Within HSE06, the Sr–Y complex (Sr_Hf–Y_Hf) in baddeleyite-type hafnium(IV) oxide is found to have a metastable transition level above valence band (-2/-3) of 1.17 eV and a metastable transition level below conduction band (-2/-3) of 4.52 eV. The Sc–F complex (Sc_Zr–Fᵢ) in monoclinic zirconium(IV) oxide [P2₁/c, #14] was studied in r2SCAN (remark: Sc_Zr–F_i(0) can rearrange into a lower defect; the host may rearrange around Sc_Zr–F_i(0); Sc_Zr–F_i can rearrange into a lower defect), where its metastable transition level above valence band (0/-1) equals 0.35 eV.